Computed values

| compound | case | method | remark | result |
|---|---|---|---|---|
| clean Co(0001) | reaction C2H5O* + H2 → EtOH + H* at a full inhibitor layer of ethanol (bound by EtOH → C2H5O* + ½ H2; 5.4 per nm²), 1.47 nm² supercell, gas pressure 10 Pa | transition-state theory on r2SCAN+rVV10 | this method missed its lab check on layers' densities and losses; a bond of the adsorbed molecule is much longer than in the gas | Arrhenius activation energy of the reaction from the adsorbed state at 250 °C 0.53 eV; log10 of the attempt frequency for reaction from the adsorbed state in s⁻¹ at 250 °C 13.0; lg(k/s⁻¹) for the reaction starting from the adsorbed state, 250 °C 7.9 |
| bare amorphous HfO2 | reaction [C6H5N]H* + Hf(NMe2)4 → [C6H5N]Hf(NMe2)3* + HNMe2 (Hf(NMe2)4 = tetrakis(dimethylamido)hafnium) at a full inhibitor layer of aniline (bound by aniline → C6H6N* + H*; 1.7 per nm²), 1.19 nm² cell, gas at 10 Pa | transition-state theory on ωB97M-V//r2SCAN+rVV10 | not checked against measurements; one patch of a glass that a learned potential made; with estimated vibrations | Arrhenius activation energy of the reaction from the adsorbed state at 250 °C 2.18 eV; lg(k/s⁻¹) for the reaction starting from the adsorbed state, 250 °C -7.9; common logarithm of the rate coefficient for the reverse process (per second) at 250 °C 3.4; log10 of the reaction probability per surface collision at 250 °C -13.0 |
| TiN(100) (clean surface) | reaction [C11H19O2]* + Mo(CO)6 → [C11H19O2]Mo(CO)5* + CO at a full inhibitor layer of 2,2,6,6-tetramethyl-3,5-heptanedione (enol) (bound by Hthd → C11H19O2* + ½ H2; 1.7 per nm²), less one molecule per cell,, 1.78 nm² supercell, gas pressure 10 Pa | transition-state theory on r2SCAN+rVV10 | not checked against measurements; a lower path may exist; from a constrained structure, not a true saddle; its electronic state is in doubt; with estimated vibrations | Arrhenius activation energy of the reaction from the adsorbed state at 250 °C 3.95 eV; log10 of the attempt frequency for reaction from the adsorbed state in s⁻¹ at 250 °C 13.1; lg(k/s⁻¹) for the reaction starting from the adsorbed state, 250 °C -25.0; log10 of the reaction probability per surface collision at 250 °C -27.8 |
| disordered RuO2 layer on Ru(0001), with 3.8 OH per nm² (a model of ruthenium's native oxide) | reaction Ru(EtCp)2 → C14H17Ru* + H* (by C-H scission, on the surface's metal atoms; Ru(EtCp)2 = bis(ethylcyclopentadienyl)ruthenium) at a full inhibitor layer of aniline (bound by aniline + OH* → C6H6N* + H2O; 3.8 per nm²), less one molecule per cell,, 1.57 nm² cell, gas at 10 Pa | transition-state theory on r2SCAN+rVV10 | not checked against measurements; its electronic state is in doubt; one patch of a glass that a learned potential made; other bonds change too; the inhibitors move aside, over an unknown barrier; with estimated vibrations | Arrhenius activation energy of the reaction from the adsorbed state at 250 °C 0.95 eV; log10 of the attempt frequency for reaction from the adsorbed state in s⁻¹ at 250 °C 13.5; lg(k/s⁻¹) for the reaction starting from the adsorbed state, 250 °C 4.4; common logarithm of the rate coefficient for the reverse process (per second) at 250 °C 10.0; log10 of the forward rate per site in s⁻¹ at 250 °C, ignoring the reverse reaction 1.5 |
| amorphous Al2O3 slab terminated by 7.2 F per nm² | reaction F* + MoCl5 → Cl* + MoFCl4, 1.11 nm² supercell, gas pressure 10 Pa | transition-state theory on rev-vdW-DF2//r2SCAN+rVV10 | this method missed its lab check on sticking probabilities; includes a rearrangement of the surface; one patch of a glass that a learned potential made; other bonds change too; the adsorbed molecule has a nearly broken bond; the slab has a lower form; with estimated vibrations | Arrhenius activation energy of the reaction from the adsorbed state at 250 °C 0.35 eV; lg(k/s⁻¹) for the reaction starting from the adsorbed state, 250 °C 8.7; log10 of the forward rate per site in s⁻¹ at 250 °C, ignoring the reverse reaction 4.1 |
| clean Mo(110) | reaction MoO2Cl2 → MoOCl2* + O* at a full inhibitor layer of octylphosphonic acid (bound by OctPO3H2 → PC8H18O3* + ½ H2; 5.9 per nm²), 1.54 nm² supercell, gas pressure 10 Pa | transition-state theory on r2SCAN+rVV10 | not checked against measurements; a structure isn't fully relaxed; from a constrained structure, not a true saddle; the inhibitors move aside, over an unknown barrier; with estimated vibrations | Arrhenius activation energy of the reaction from the adsorbed state at 400 °C 3.96 eV; log10 of the attempt frequency for reaction from the adsorbed state in s⁻¹ at 400 °C 11.5; lg(k/s⁻¹) for the reaction starting from the adsorbed state, 400 °C -18.2; log10 of the reaction probability per surface collision at 400 °C -31.2 |
| bare W(110) | reaction [C8H17S]* + Mo(CO)6 → [C8H17S]Mo(CO)5* + CO at a full inhibitor layer of 1-octanethiol (bound by OctSH → C8H17S* + ½ H2; 6.1 per nm²), 1.48 nm² cell, gas at 10 Pa | transition-state theory on r2SCAN+rVV10 | not checked against measurements; from a constrained structure, not a true saddle; with estimated vibrations | Arrhenius activation energy of the reaction from the adsorbed state at 250 °C 4.03 eV; log10 of the attempt frequency for reaction from the adsorbed state in s⁻¹ at 250 °C 10.0; lg(k/s⁻¹) for the reaction starting from the adsorbed state, 250 °C -28.8; log10 of the reaction probability per surface collision at 250 °C -43.4 |
| amorphous SiO2 with 4.1 OH per nm² | reaction O-H* + HfCl4 → O-HfCl3* + HCl at a full inhibitor layer of (dimethylamino)dimethyl(octyl)silane (bound by SiMe2(nOct)(NMe2) + H* → SiC10H23* + C2H7N; 2.8 per nm²), 1.45 nm² cell, gas at 10 Pa | transition-state theory on ωB97M-V//r2SCAN+rVV10 | not checked against measurements; one patch of a glass that a learned potential made; the slab has a lower form; with estimated vibrations | Arrhenius activation energy of the reaction from the adsorbed state at 250 °C 1.78 eV; lg(k/s⁻¹) for the reaction starting from the adsorbed state, 250 °C -5.6; common logarithm of the rate coefficient for the reverse process (per second) at 250 °C 11.5; log10 of the reaction probability per surface collision at 250 °C -16.0 |
| clean Ru(0001) | reaction Ru(acac)3 → C15H20O6Ru* + H* (by C-H scission; Ru(acac)3 = tris(acetylacetonato)ruthenium) at a full inhibitor layer of acetic acid (bound by AcOH → C2H3O2* + ½ H2; 7.6 per nm²), 1.57 nm² supercell, gas pressure 10 Pa | transition-state theory on rev-vdW-DF2//r2SCAN+rVV10 | not checked against measurements; a higher saddle may lie on the way; the inhibitors move aside, over an unknown barrier; with estimated vibrations | Arrhenius activation energy of the reaction from the adsorbed state at 250 °C 2.62 eV; lg(k/s⁻¹) for the reaction starting from the adsorbed state, 250 °C -16.2; log10 of the reaction probability per surface collision at 250 °C -31.4 |
| bare Cu(111) | reaction [C4H7O2]* + Hf(NMe2)4 → NMe2* + [C4H7O2]Hf(NMe2)3* (Hf(NMe2)4 = tetrakis(dimethylamido)hafnium) at a full inhibitor layer of butanoic acid (bound by nPrCOOH → C4H7O2* + ½ H2; 6.1 per nm²), 1.48 nm² cell, gas at 10 Pa | transition-state theory on optB88-vdW//r2SCAN+rVV10 | not checked against measurements; a surface atom is drawn up, over an unknown barrier; from a constrained structure, not a true saddle; with estimated vibrations | Arrhenius activation energy of the reaction from the adsorbed state at 250 °C 3.56 eV; lg(k/s⁻¹) for the reaction starting from the adsorbed state, 250 °C -24.4; log10 of the reaction probability per surface collision at 250 °C -37.0 |
| OH-terminated wz-CoO(0001), 5.7 bridge-bonded OH per nm², a model for cobalt's native oxide | reaction MoCl5 → MoCl4* + Cl* at a full inhibitor layer of butylphosphonic acid (bound by BuPO3H2 → PC4H10O3* + H*; 2.8 per nm²), less one molecule per cell,, 1.40 nm² supercell, gas pressure 10 Pa | transition-state theory on optB88-vdW//r2SCAN+rVV10 | not checked against measurements; from a constrained structure, not a true saddle; its electronic state is in doubt; this method nearly closes the oxide's gap; with estimated vibrations | Arrhenius activation energy of the reaction from the adsorbed state at 400 °C 0.15 eV; lg(k/s⁻¹) for the reaction starting from the adsorbed state, 400 °C 12.1; log10 of the forward rate per site in s⁻¹ at 400 °C, ignoring the reverse reaction 4.1 |
| hydroxylated monoclinic ZrO2(-111), with 4.5 bridging OH per nm², carrying the product of O-H* + Mo(MeCp)(CO)2(NO) → O-Mo(CO)2(NO)* + MeCpH | reaction Mo(CO)2(NO)* + H2 → MoH(CO)2(NO)* + H* (with that H on an atom that held the fragment), 1.33 nm² supercell, gas pressure 10 Pa | transition-state theory on rev-vdW-DF2//r2SCAN+rVV10 | not checked against measurements; the reference surface relaxed to a lower form | Arrhenius activation energy of the reaction from the adsorbed state at 250 °C 0.54 eV; lg(k/s⁻¹) for the reaction starting from the adsorbed state, 250 °C 4.2; common logarithm of the rate coefficient for the reverse process (per second) at 250 °C 2.1; log10 of the forward rate per site in s⁻¹ at 250 °C, ignoring the reverse reaction -2.9 |
| θ-TaN(0001), with a full layer of NH in the places of the next N | reaction N-H* + MoO2Cl2 → N-MoOCl2(OH)*, 0.89 nm² cell, gas at 10 Pa | transition-state theory on optB88-vdW//r2SCAN+rVV10 | r2SCAN+rVV10 missed its lab check on sticking probabilities; crowded by its periodic images; its electronic state is in doubt; the adsorbed molecule is an ion | Arrhenius activation energy of the reaction from the adsorbed state at 250 °C 1.00 eV; lg(k/s⁻¹) for the reaction starting from the adsorbed state, 250 °C 2.4; log10 of the forward rate per site in s⁻¹ at 250 °C, ignoring the reverse reaction -2.5 |
| hydroxyl-covered hexagonal La2O3(0001) (OH coverage 10.0 nm⁻²) | reaction Ru(tmm)(CO)3 → RuC7H6O3* (in which the surface's O-H bond parts; Ru(tmm)(CO)3 = tricarbonyl(trimethylenemethane)ruthenium) at a full inhibitor layer of butanethiol (bound by BuSH + OH* → C4H9S* + H2O; 5.8 per nm²), less one molecule per cell,, 1.20 nm² supercell, gas pressure 10 Pa | transition-state theory on rev-vdW-DF2//r2SCAN+rVV10 | not checked against measurements; a higher saddle may lie on the way; an unconfirmed saddle; the slab has a lower form; the surface has many forms, and lower ones may exist; with estimated vibrations | Arrhenius activation energy of the reaction from the adsorbed state at 250 °C 2.52 eV; lg(k/s⁻¹) for the reaction starting from the adsorbed state, 250 °C -12.0; log10 of the forward rate per site in s⁻¹ at 250 °C, ignoring the reverse reaction -20.8 |
| hydrogen-terminated silicon (110) surface with one H atom on each topmost Si | reaction Si-H* + MoOCl4 → Si-MoOCl3* + HCl, 1.25 nm² supercell, gas pressure 10 Pa | transition-state theory on rev-vdW-DF2//r2SCAN+rVV10 | this method missed its lab check on sticking probabilities; a lower path may exist; a spin crossing wasn't calculated; an electron probably moves on adsorption; its electronic state is in doubt | Arrhenius activation energy of the reaction from the adsorbed state at 250 °C 1.49 eV; lg(k/s⁻¹) for the reaction starting from the adsorbed state, 250 °C 0.4 |
| amorphous WO3 with 4.1 OH per nm² (a model of tungsten's native oxide) | reaction O-H* + Ru(EtCp)2 → O-Ru(EtCp)* + EtCpH (Ru(EtCp)2 = bis(ethylcyclopentadienyl)ruthenium) at a full inhibitor layer of 3-hexyne (bound by hexyne + H* → C6H11*; 2.7 per nm²), less one molecule per cell,, 1.46 nm² cell, gas at 10 Pa | transition-state theory on rev-vdW-DF2//r2SCAN+rVV10 | not checked against measurements; from a constrained structure, not a true saddle; one patch of a glass that a learned potential made; with estimated vibrations | Arrhenius activation energy of the reaction from the adsorbed state at 250 °C 2.08 eV; lg(k/s⁻¹) for the reaction starting from the adsorbed state, 250 °C -6.9; log10 of the reaction probability per surface collision at 250 °C -18.5 |